First-principles data

formula	space group	case	functional	remark	result
SbBSe	R-3m, no. 166	+4.5% (0001) biaxial strain	r²SCAN	-	density of electronic states g(E) within roughly 0.2 eV on either side of the Fermi level 0.149 states/eV per atom
HfPt8	I4/mmm, no. 139	-	BEEF-vdW	-	density of electronic states g(E) within roughly 0.2 eV on either side of the Fermi level 0.982 states/eV per atom
Pd2Si	P-62m	-2% biaxial strain in the (10-10) plane	r2SCAN+rVV10	-	density of electronic states g(E) within roughly 0.2 eV on either side of the Fermi level 0.192 states/eV per atom; E(ε) − E(0) 6.851 meV/atom; mean biaxial stress (tension positive) -4.255 GPa
V6MoMn	Cmmm	-	GGA-PBEsol	-	density of electronic states g(E) within roughly 0.2 eV on either side of the Fermi level 1.066 states/eV per atom
Ni2AgCu2In	P-6m2, no. 187	-	PBEsol+SOC	-	density of electronic states g(E) within roughly 0.2 eV on either side of the Fermi level 0.530 states/eV per atom
Fe2MnNi4	Imm2, no. 44	-	r²SCAN	doubtful: it relaxed to a cell whose proportions differ from the given one's by over 8%	density of electronic states g(E) within roughly 0.2 eV on either side of the Fermi level 0.771 states/eV per atom; spin polarisation of the electronic states near the Fermi level -59.78 %; maximum spin magnetic moment on a single atom 3.513 μ_B
Sc2S	P63mc	-	WC	-	density of electronic states g(E) within roughly 0.2 eV on either side of the Fermi level 0.883 states/eV per atom
AgCuS6	C2/m, no. 12	-	BEEF-vdW	-	density of electronic states g(E) within roughly 0.2 eV on either side of the Fermi level 0.349 states/eV per atom
Sr4O3	R-3m, no. 166	under 4 GPa pressure	mBEEF	-	density of electronic states g(E) within roughly 0.2 eV on either side of the Fermi level 0.193 states/eV per atom
WNb2S3Se3	P3m1, no. 156	-	r2SCAN+D3(BJ)	-	density of electronic states g(E) within roughly 0.2 eV on either side of the Fermi level 0.533 states/eV per atom
TiTaRe2Mo2	Imm2, no. 44	under 5 GPa pressure	GGA-PBEsol	-	density of electronic states g(E) within roughly 0.2 eV on either side of the Fermi level 1.097 states/eV per atom
Co2Sn3	R-3c	-	BEEF-vdW	-	density of electronic states g(E) within roughly 0.2 eV on either side of the Fermi level 0.868 states/eV per atom
rock-salt LaS	Fm-3m	-	LDA	-	density of electronic states g(E) within roughly 0.2 eV on either side of the Fermi level 0.545 states/eV per atom; VRH shear modulus G 44.62 GPa; Young's modulus E in the Hill approximation 115.9 GPa; c11 236.3 GPa; c12 25.71 GPa; c44 22.92 GPa
Sc2FeGa4Ge2	I4/mmm	-	HSE	-	density of electronic states g(E) within roughly 0.2 eV on either side of the Fermi level 0.305 states/eV per atom
ZrSeTe	P21/m, no. 11	under 2 GPa pressure	r2SCAN+D3(BJ)	-	density of electronic states g(E) within roughly 0.2 eV on either side of the Fermi level 0.141 states/eV per atom
Pd2NiGe4	R-3m, no. 166	fixed Pd2NiSn4 cell	HSE	-	density of electronic states g(E) within roughly 0.2 eV on either side of the Fermi level 0.428 states/eV per atom